Computed values

formula & symmetry & system & method & remark & electron effective mass m* [m0] \\
\hline
Na3BiO4 & I-42m, tetragonal & - & LDA & - & 0.47 \\
TiGeO4 & R-3m, rhombohedral & - & r²SCAN & - & 3.39 \\
In2GaAlP4 & Cm & - & PBEsol & - & 0.12 \\
HfZr2TiO8 & P-42m, tetragonal & +1.5% biaxial (001) strain at constant perpendicular cell length & PBEsol & doubtful & 1.94 \\